First-principles data

MgZn3O4 in P3m1, (11-20) surface, 6.5 Å film
functional: PET-OMAD-S (machine-learned potential)
surface energy per unit area: 1.14 J/m²

(110)-oriented chalcopyrite copper gallium diselenide surface in I-42d, 4.0 Å thick film
functional: DFT-PBEsol
surface energy per unit area: 0.36 J/m²

(11-20)-oriented K4PtNi surface in R-3m, 5.3 Å thick film
functional: PET-OMat-S (machine-learned potential)
surface energy per unit area: 0.18 J/m²

Nb2WCN2 in Amm2, (010) surface, 4.4 Å film
functional: DFT-PBEsol
surface energy per unit area: 3.24 J/m²

galena (lead sulfide), (110) facet, 10.6 Å thick film
functional: LDA (VWN)
remark: doubtful: it includes the strain energy of another functional's geometry
surface energy per unit area: 0.65 J/m²

(001)-oriented Sn4Ge3 surface in C2/m, 6.2 Å thick film
functional: DFT-PBE
surface energy per unit area: 0.25 J/m²

Ru3Pt in Imm2, (100) surface, 4.1 Å film
functional: DFT-PBEsol
surface energy per unit area: 3.12 J/m²

(100)-oriented CaNi2P2 surface in I4/mmm, 7.7 Å thick film
functional: PET-OMAD-S (machine-learned potential)
surface energy per unit area: 1.28 J/m²